{"compound": "GdOCl", "space_group": "P-6m2", "system": "face: (0 0 1)", "method": "r2SCAN", "contribution of {0001} to the surface area of the equilibrium crystal shape (ECS) [%]": 43}